compound; symmetry; system; functional; remark; result
carbon disulfide (CS2); P6_3/mmc; -; rVV10; -; "N(E) within ~0.2 eV of EF 0.702 states/eV per atom; structural energy difference relative to the Cmce form 1504 meV per atom"
Hf4TaC5; I4/m; -; MS0; -; N(E) within ~0.2 eV of EF 0.170 states/eV per atom
Pt3Ni3Ge4; Cm; at 10 GPa; BLYP; -; N(E) within ~0.2 eV of EF 0.401 states/eV per atom
Y4Ag2ZnGa; R-3m; -; DFT-PBEsol; -; N(E) within ~0.2 eV of EF 0.925 states/eV per atom
Sc3TiSn2N2; P3m1; -0.8% biaxial strain in the (0001) plane; DFT (LDA); -; N(E) within ~0.2 eV of EF 0.392 states/eV per atom
Sc2Rh4CdAl; P4/mmm; at the lattice parameters of Sc2Rh4TlAl; DFT-r2SCAN; -; "N(E) within ~0.2 eV of EF 0.309 states/eV per atom; Hill shear modulus 72.83 GPa; Young's modulus E in the Hill approximation 188.7 GPa; elastic constant C11 250.9 GPa; elastic constant C12 100.6 GPa; elastic constant C13 110.9 GPa"
Nb5Ir; Cmmm; at 8 GPa; MS-B86bl; -; N(E) within ~0.2 eV of EF 0.558 states/eV per atom
Y4SeS2; R-3m; -; vdW-DF3-opt1; -; N(E) within ~0.2 eV of EF 0.537 states/eV per atom
FeCoPt2; P4/mmm; at the lattice parameters of MoCoPt2; DFT (LDA); -; "N(E) within ~0.2 eV of EF 0.820 states/eV per atom; average vF 3.724 10⁵ m/s; electron spin polarization in an energy window around EF -44.34 %; maximum local spin moment 2.920 μ_B"
MgSc2Sn2; P4/mbm; at the lattice parameters of MgSc2Ge2; optPBE-vdW; -; N(E) within ~0.2 eV of EF 0.406 states/eV per atom
CaCu6Ga2; P4/mmm; -; DFT-PBEsol; -; N(E) within ~0.2 eV of EF 0.359 states/eV per atom
V3Nb3Ge2Si; P-62m; at 20 GPa; OFR2; -; "N(E) within ~0.2 eV of EF 0.706 states/eV per atom; electron spin polarization in an energy window around EF -28.96 %; maximum local spin moment 0.896 μ_B"
Mn3CoSn4; P4/mmm; -; rSCAN; -; "N(E) within ~0.2 eV of EF 0.499 states/eV per atom; electron spin polarization in an energy window around EF -14.14 %; maximum local spin moment 3.461 μ_B"
LiMgPdSn-type CrFeCoGe; -; +1.6% biaxial strain parallel to (001); DFT (LDA); -; "N(E) within ~0.2 eV of EF 0.793 states/eV per atom; average vF 1.316 10⁵ m/s; electron spin polarization in an energy window around EF 95.89 %; maximum local spin moment 1.579 μ_B; magnetocrystalline anisotropy K per atom (K > 0 for an easy axis) -0.036 meV per atom; magnetocrystalline anisotropy energy density (positive for an easy axis) -0.521 MJ/m³"
FeTi2Ga2; P4/mbm; -1.5% biaxial strain parallel to (001); DFT-r2SCAN; -; "N(E) within ~0.2 eV of EF 0.562 states/eV per atom; electron spin polarization in an energy window around EF 7.24 %; maximum local spin moment 2.604 μ_B"
A15 Nb3Pt; -; -1% biaxial strain parallel to (110); vdW-DF3-opt2; -; N(E) within ~0.2 eV of EF 1.287 states/eV per atom
Ti3HfCN3; P4/mmm; +3% uniaxial deformation along [110]; r²SCAN+SOC; -; N(E) within ~0.2 eV of EF 0.389 states/eV per atom
Co2Pd5Cu; I4/mmm; -; GAM; -; "N(E) within ~0.2 eV of EF 1.722 states/eV per atom; electron spin polarization in an energy window around EF -82.83 %; maximum local spin moment 2.204 μ_B"
OsSn2; I4/mcm; -3% uniaxial strain along [100]; DFT-PBEsol; -; "N(E) within ~0.2 eV of EF 0.693 states/eV per atom; strain energy per atom 10.87 meV per atom; uniaxial stress (tension positive) -6.281 GPa"
FeCoPd6; P4/mmm; -1.5% biaxial strain parallel to (001); rVV10; -; "N(E) within ~0.2 eV of EF 1.205 states/eV per atom; electron spin polarization in an energy window around EF -61.79 %; maximum local spin moment 3.283 μ_B; magnetocrystalline anisotropy K per atom (K > 0 for an easy axis) 0.037 meV per atom; magnetocrystalline anisotropy energy density (positive for an easy axis) 0.398 MJ/m³; orbital moment of the most magnetic element 0.081 μ_B"
TaPtTe4; P2/m; -; DFT-r2SCAN; -; N(E) within ~0.2 eV of EF 0.559 states/eV per atom
lead dioxide (PbO2); I4_1/amd; +3% biaxial strain parallel to (100), zero out-of-plane strain; WC; -; "N(E) within ~0.2 eV of EF 0.759 states/eV per atom; strain energy per atom 20.03 meV per atom; average in-plane normal stress (+ tensile, − compressive) 5.610 GPa"
WZrTe4; Cmm2; -; OFR2; -; N(E) within ~0.2 eV of EF 0.533 states/eV per atom
Ni3Te4; R-3m; at 20 GPa; HISS; -; N(E) within ~0.2 eV of EF 0.453 states/eV per atom
Ta3Nb3Pt2; Pmm2; -; DFT-PBEsol; -; "N(E) within ~0.2 eV of EF 1.181 states/eV per atom; Hill shear modulus 97.02 GPa; Young's modulus E in the Hill approximation 255.6 GPa; Voigt-Reuss-Hill Poisson ratio ν_VRH 0.317; polycrystalline P-wave velocity 4.936 km s⁻¹; aggregate shear-wave velocity VS 2.554 km s⁻¹"
AlB2-type niobium diboride; P6/mmm; +2.25% [1-100]/[11-20] shear strain; SCAN; -; "N(E) within ~0.2 eV of EF 0.335 states/eV per atom; average vF 8.342 10⁵ m/s"
TiPt2Al; P4/mmm; at the lattice parameters of TiCu2Al; LAK; -; "N(E) within ~0.2 eV of EF 0.761 states/eV per atom; average vF 3.843 10⁵ m/s"
CdSrCrSnO6; F-43m; -; DFT-PBEsol; doubtful: the average over energy may be far from the value at the Fermi level itself, and can even change the other way; N(E) within ~0.2 eV of EF 0.375 states/eV per atom
Ni3InSnS2; R-3m; -1.5% biaxial strain parallel to (0001); DFT-PBEsol; -; "N(E) within ~0.2 eV of EF 0.484 states/eV per atom; strain energy per atom 3.653 meV per atom; average in-plane normal stress (+ tensile, − compressive) -2.641 GPa"
PdGa; Pm-3m; -; DFT-HSE06; -; "N(E) within ~0.2 eV of EF 0.293 states/eV per atom; average vF 10.39 10⁵ m/s"
V7Cu; I4/mmm; -; MVS; -; N(E) within ~0.2 eV of EF 1.075 states/eV per atom
Co7Au2; P-31m; -; PBEsol+SOC; -; "N(E) within ~0.2 eV of EF 0.966 states/eV per atom; maximum local spin moment 1.670 μ_B; max. abs. orbital moment on a single atom 0.084 μ_B"